At the PBE level, SnSi5 (Imm2) (remark: doubtful) shows an average electron effective mass of 0.27 mₑ.